tetragonal YGaO2S in P4mm
functional: QSGW
calculated smallest direct gap: 4.688 eV

trigonal Ba3SrNb2O9 in P-3m1, (10-10) biaxial strain, ε = -1.5%
functional: SCAN0
calculated smallest direct gap: 5.665 eV